When monoclinic TiVPtSe6 (titanium vanadium platinum selenide) (Cm) is calculated with HSE06+D3(BJ) (remark: doubtful: the run may have ended in a false, metastable or unconverged electronic or spin state), the DOS near EF (about ±0.2 eV) is 0.187 states/eV per atom, the electron spin polarization in an energy window around EF is 39.04 % and the largest on-site spin moment is 1.646 Bohr magnetons.
We ran DFT (r2SCAN) on a (110) film of GdCrO4 (gadolinium chromium oxide) (approximately 10 Å thick, with Se on the outermost O sites) (remark: doubtful) and found that its DOS near EF (about ±0.2 eV) is 0.504 states/eV per atom, its electron spin polarization in an energy window around EF is -15.26 % and its largest on-site spin moment is 6.740 Bohr magnetons.